Calculated properties

reaction MoCp(CO)2(NO)* + O* → MoCp(CO)(NO)* + CO2* on Mo(321) precovered with 10.8 O per nm², slab area 1.67 × 10⁻¹⁴ cm² per cell by rev-vdW-DF2 (remark: the barrier may be too high, as the path starts above the reactants' lowest state; the layer rearranges into a higher form than its reference, and a lower one may exist) => stretched Mo-C bond length in the TS geometry (bond breaking) 2.60 Å, length of the forming C-O bond in the transition state 1.39 Å, imaginary frequency of the transition state (magnitude, rigid slab) 163 1/cm, total net Bader charge of the adsorbed species in the TS geometry -3.31 e, zero-point energy correction to the forward activation energy -0.04 eV